DFT results

[r²SCAN+SOC] hexagonal Mg2CoSn [P6_3/mmc, no. 194], indium substitutional on tin, 1 in every 8 substituted (remark: doubtful: it includes the strain energy of another functional's geometry): substitution energy = 0.55 eV
[vdW-DF2] triclinic Hf3Ge [P1, no. 1], neutral hafnium self-interstitial, 32-atom simulation cell, Ge-rich chemical potentials (remark: doubtful: it includes the strain energy of another functional's geometry): formation energy = 5.51 eV
[mBEEF] tetragonal MgSc2Si2 [P4/mbm, no. 127], niobium substitutional on scandium, 1 in every 12 substituted: density of states within about 0.4 eV of the Fermi level = 0.343 states/eV per atom
[PBEsol+DMFT] orthorhombic Mn2ZrWO8 [Cmmm, no. 65], (010) face, slab thickness = 3.5 Å (remark: not the ground state): largest lasting moment of a d shell in the paramagnet = 3.961 μB, largest instantaneous moment of a d shell = 4.035 μB